We ran RPBE//rev-vdW-DF2 on the reaction Ir(MeCp)(cod)* → Ir(cyclo[C(CH2)CHCHCHCH])(cod)* + H* on Ir(211) (cod: 1,5-cyclooctadiene) (remark: an adsorbate's ring lies on the surface, and has nearly left its metal) and found that its activation barrier from the adsorbed reactant is 0.62 eV. When the Mn–O complex, with Mn substituting for Al and O sitting off-center in the Ni vacancy, in nickel monoaluminide (NiAl) (Pm-3m) (structure type: CsCl, supercell size: 108 sites) is calculated with PBEsol on rescaled r2SCAN geometries (remark: not checked against measurements; may include binding to the vacancy beside O; only an order of magnitude, with no vibrational entropy), the log10 of the equilibrium pairing constant (the pairs' concentration over the product of the lone atoms', all per host atom, in dilute solution at 100 °C) is 2.1 and the log10 of the equilibrium pairing constant (the pairs' concentration over the product of the lone atoms', all per host atom, in dilute solution at 400 °C) is 1.7. When an ordered monolayer of the amine C12H27N (R-NH2 → RNH2*, R = dodecyl) on bare rutile SnO<sub>2</sub>(110) is calculated with rev-vdW-DF2 (remark: this kind of calculation missed its lab check; sensitive to the slab's thickness; at one density or more, not every molecule is bonded to the surface), the packing density with the lowest energy per molecule (out of 2.33, 3.11 and 4.66) is 2.33 molecules/nm². We ran HSE06-D3(BJ)//r2SCAN+rVV10 on the reaction B-O-H* + InMe3 → B-O-InMe2* + CH4 (next cycle's ligand exchange; following O-H* + BCl3 → O-BCl2* + HCl and then O-BCl2* + H2O → O-BCl(OH)* + HCl and then O-BCl(OH)* + H2O → O-B(OH)2* + HCl; the grafted B is bonded to one O of the surface) on α-cristobalite SiO<sub>2</sub>(101) at a hydroxyl coverage of 4.9 nm⁻² (one OH per silanol Si) (computational cell spanning 1.63 nm^2) (remark: r2SCAN+rVV10 missed its lab check on barriers) and found that its activation barrier (from the adsorbed state) is 0.74 eV, its transition-state energy (relative to the separated reactants) is -0.14 eV and its overall barrier (largest rise from any state to a later one, desorption included) is 0.74 eV. We ran optB88-vdW//rev-vdW-DF2 on the breakup of surface-bound HCOOH into adsorbed HCO and OH fragments on the (321) face of molybdenum already carrying 9.0 CO per square nanometer (periodic surface cell of 1.11 square nanometres) (remark: not checked against measurements; the surface itself rearranges; the layer rearranges into a higher form than its reference, and a lower one may exist; the layer has a lower arrangement that the search missed; the search may have missed a lower arrangement of the layer) and found that its reaction energy (each species adsorbed separately) is -1.27 eV. We ran HSE06 on Ge<sub>Al</sub>-v<sub>Al</sub> in α-aluminum(III) oxide (R-3c) (ground-state configuration in each charge state) (remark: the spin is unsure; the supercell may bias an open shell's anisotropy; not checked against measurements) and found that its lowest principal value of the elastic dipole (positive if it expands the crystal) (charge 0) is 4.2 eV, its middle principal value of the elastic dipole (positive if it expands the crystal) (charge 0) is 6.6 eV and its highest principal value of the elastic dipole (positive if it expands the crystal) (charge 0) is 9.9 eV. When Cl randomly substituted for Si in rhodium monosilicide (RhSi) (Pnma) (c = 6.0/100 per lattice site, or 12% relative to Si sites only, static ions, directional average) is calculated with LDA + Kubo-Greenwood on PBEsol geometries (remark: the host has few or slow carriers, so it may be off severalfold; a cell changed shape, which a film might not allow), the residual resistivity is 255 μΩ cm and the residual resistivity per defect concentration is 42 μΩ cm per % of sites. When the reaction H2O(g) + CH3* → OH* + CH4(g) (exchange with a surface group; the molecule's H atom bonds to the surface group's C atom, and the rest of the molecule stays on the surface) at a surface Ga atom on (0001) surface of GaN, hydrogen-terminated away from the reaction site (75% H coverage of the top-layer atoms, H bonded to a neighbouring Ga, lateral cell area 1.05 nm²) is calculated with ωB97M-V//r2SCAN+rVV10 (remark: not checked against measurements), the activation barrier (from the adsorbed state) is 1.01 eV, the transition-state energy (relative to the separated reactants) is -0.38 eV and the reverse barrier (from the adsorbed products) is 0.58 eV.